DFT results

Calculations on a Sn atom (in C8H21N2Sn; bonded to 2 N and C, and to O of the surface) of the adsorbed product of the step O-H* + Sn(tBu)(NMe2)3 → O-Sn(tBu)(NMe2)2* + HNMe2 on hydroxylated α-cristobalite SiO2(101) (single silanols, 4.9 OH/nm²) (at a coverage of 0.61/nm²) with r2SCAN+rVV10 (remark: the product may have lower forms) yield a shortest bond length Sn-N of 2.06 Å, a longest bond length Sn-N of 2.07 Å, a bond length Sn-C of 2.20 Å, a bond length Sn-O (to the surface) of 1.97 Å and a height above the adsorbate-free surface's top heavy atom of 1.6 Å.